Calculated properties

Crystal	Case	Functional	Q_B(In) [e]	Hirshfeld magnetic moment of In [Bohr magnetons]	net spin magnetization [Bohr magnetons]	Shortest In–C distance d_min [Å]
one In atom on free-standing graphene with a six-atom hole (one ring)	where it lands	r2SCAN+rVV10	1.13	0.12	1	2.10